DFT results

formula; system; functional; remark; result
otherwise H-covered Si(001)-2×1; reaction SiH4(g) → SiH3* + H* (dissociative adsorption) at the two atoms of one dimer (bare Si and bare Si), 2.36 nm² cell; transition-state theory on r2SCAN+rVV10; this method missed its lab check on barriers; "log10(rate/s⁻¹) per free site from the gas at 1 Torr, 400 °C 3.1; log10(rate/s⁻¹) per free site from the gas at 1 Torr, 600 °C 3.1; log10(rate/s⁻¹) per free site from the gas at 1 Torr, 800 °C 3.1; log10(rate/s⁻¹) per free site from the gas at 1 Torr, 1000 °C 3.2; log10 of the surface reaction rate constant in s⁻¹, starting from the adsorbed state, at 400 °C 10.5; log10 of the surface reaction rate constant in s⁻¹, starting from the adsorbed state, at 600 °C 10.8"
H-covered Si(001)-2×1; "reaction Si2H6(g) + H* → SiH3* + SiH4(g) (exchange with a surface group; the two bonds swap partners) at a surface Ge atom next to Ge, 2.36 nm² cell"; transition-state theory on rev-vdW-DF2//r2SCAN+rVV10; not checked against measurements; "log10(rate/s⁻¹) per free site from the gas at 1 Torr, 400 °C -10.4; log10(rate/s⁻¹) per free site from the gas at 1 Torr, 600 °C -7.2; log10(rate/s⁻¹) per free site from the gas at 1 Torr, 800 °C -5.2; log10(rate/s⁻¹) per free site from the gas at 1 Torr, 1000 °C -3.8; log10 of the surface reaction rate constant in s⁻¹, starting from the adsorbed state, at 400 °C -2.0; log10 of the surface reaction rate constant in s⁻¹, starting from the adsorbed state, at 600 °C 1.6"
crystalline SiO2 in the α-cristobalite form, (101) face, with 4.9 F atoms/nm²; ligand transfer F* + SiHCl(CH3)2 → Cl* + SiHF(CH3)2, which hands Cl to a top Si atom (originally bonded to 3 O and 1 F), 1.63 nm² cell; transition-state theory on ωB97M-V//r2SCAN+rVV10; r2SCAN+rVV10 missed its lab check on barriers; "log10(rate/s⁻¹) per free site, from the gas at 1 Torr and 150 °C -17.5; log10(rate/s⁻¹) per free site, from the gas at 1 Torr and 250 °C -14.0; log10(rate/s⁻¹) per free site, from the gas at 1 Torr and 350 °C -11.6; log10 of the surface reaction rate constant in s⁻¹ at 150 °C, from the adsorbed state -10.6; log10 of the surface reaction rate constant in s⁻¹ at 250 °C, from the adsorbed state -6.3; log10 of the surface reaction rate constant in s⁻¹ at 350 °C, from the adsorbed state -3.4"
Ge(111), with one H on each top Ge atom; reaction Ge-H* + MoO2Cl2 → Ge-MoO2Cl* + HCl (ligand exchange on a hydrogen-ended surface), 1.25 nm² cell; transition-state theory on RPBE//r2SCAN+rVV10; not checked against measurements; "log10(rate/s⁻¹) per free site from the gas at 1 Torr, 100 °C -22.3; log10(rate/s⁻¹) per free site from the gas at 1 Torr, 200 °C -17.3; log10(rate/s⁻¹) per free site from the gas at 1 Torr, 300 °C -14.0; log10(rate/s⁻¹) per free site from the gas at 1 Torr, 400 °C -11.7"